Simulation summary

elementary step RhH(PF3)4* → RhH(PF3)3* + PF3* over Rh(111) in the presence of 5.7 preadsorbed CO species per nm², 1.57 nm² cell by harmonic transition-state theory on RPBE//rev-vdW-DF2 (remark: any barrier to entering the layer is left out; may be too fast, as any rise to the separated fragments isn't counted) → log10 of the probability of reaction per impinging gas molecule at 300 °C, provided the layer does not block it -28.0
cubic boron arsenide, substitutional bismuth impurity at the boron site by DFT-r2SCAN → Bader charge of the Bi atom in charge state +2 0.50 e, Bader charge of the Bi atom in charge state +1 0.51 e, Bader charge of the Bi atom in charge state 0 0.56 e
amorphous phase of In-Ga-Zn-O with 10:1:1 cation stoichiometry, In atom (with a share of the trapped electrons; neighbours O at 2.11, 2.14, 2.26 and 2.27 Å; nearest metal In at 3.11 Å; 1.75 Å from the defect) at an O vacancy with one H 3.1 Å away (charge -1; as H on metal; the missing O was bonded to 4 In; the metals nearest to the vacant site are In at 1.7 Å, In at 1.9 Å, In at 2.2 Å, In at 3.1 Å and In at 3.7 Å) by DFT-r2SCAN (remark: a learned potential made the glass; it may ionize in a larger cell; metals trap two of the electrons, and in HSE06 such forms are almost never as stable as charge +1) → Δns in the atomic sphere relative to the same atom without the defect 0.15
elementary step CH3OH* → CH3* + OH* over Ru(0001) in the presence of 2.9 preadsorbed PF3 species per nm², 1.02 nm² cell by optB88-vdW//rev-vdW-DF2 (remark: not checked against measurements) → ΔE_rxn (species adsorbed separately) -0.66 eV
ceria (space group Fm-3m), (311)-oriented surface, fluorite-type structure, 16.4 Å slab, relaxed in the 1×1 cell, cut between atomic planes 0.82 Å apart, with O outermost on both sides, for the outermost O atom by DFT-r2SCAN (remark: the clean faces are a reconstruction, which may need heat to form) → atomic displacement along the outward surface normal from the bulk-truncated position 0.64 Å, magnitude of the lateral shift from the unrelaxed bulk position 2.89 Å, q_Bader -1.12 e, shortest oxygen-cerium distance 2.121 Å
sandwich of m-phase HfO2(010) between tungsten (110) slabs (oxygen content raised by 5.6 atoms per nm²), W atom (bonded to 1 H at 1.86 Å and 10 W at 2.66 to 3.23 Å; bonded to the added H; 2.1 Å into the electrode from the electrode's outer plane) at interstitial H (3.3 Å into the electrode from the electrode's outer plane) in a stack by DFT-r2SCAN (remark: one small model of the interface) → ground-state QTAIM charge of W 0.17 e
interstitial O near the interface of amorphous SiO2 on amorphous InGaZnO4 (model 2), 1.1 Å into the amorphous SiO2 from interface 2, bonded to 1 In + 1 O at charge +1, bonded to 3 In at charge -2, Fermi level at the VBM of amorphous InGaZnO4, against O2 molecules by DFT-HSE06 (remark: one site in one model; its depth differs with its charge; not checked against measurements) → defect formation energy E_f for q = +1 0.19 eV
Au adatom on clean wz-ZnO(10-10), single-adatom limit by r2SCAN+rVV10 (remark: this method missed its lab check on metal adatoms) → adsorption energy relative to the free atom (negative = bound) -1.765 eV
ligand exchange [Zr(OH)4(H2O)2] + C6H13NO4 → [Zr(C6H10NO4)(OH)(H2O)2] + 3 H2O in water, ligand, in any protonation state: bicinate by ωB97M-V/SMD//B3LYP-D4 with no outer waters (remark: not checked against measurements, and ωB97M-V/SMD's mean absolute error on binding constants is 9.3 log units) → logarithmic equilibrium constant log K at 25 °C 8.6, ΔG°_rxn(25 °C) -49.2 kJ/mol
4H-silicon carbide, substitutional magnesium impurity at the silicon site complexed with a substitutional germanium impurity at the silicon site, on the hexagonal site of Si and the quasi-cubic site of Si, net spin 3 μB at charge +1 and 2 μB at charge 0 by DFT-r2SCAN (remark: the pair isn't bound at some charges; such values missed their lab check) → emission FWHM at 0 K for electron capture in charge state +1 0.28 eV
gas-phase ligand exchange TiCpCl3 + AlCl3 → TiCl4 + AlCpCl2 by r2SCAN-D4//ωB97X-D3(BJ) (remark: not checked against measurements) → ΔH_rxn at 298 K 69.3 kJ/mol
amorphous In-Zn oxide (In:Zn = 2:1), O atom (neighbours Zn at 1.98 Å (which has 4 O), In at 2.10 Å (6 O), Zn at 2.11 Å (5 O), In at 2.15 Å (7 O)), defect-free, quenched sample 4 by DFT-r2SCAN (remark: not checked against measurements; a learned potential made the glass) → initial-state O 1s binding energy relative to the average for oxygen in the defect-free film -0.26 eV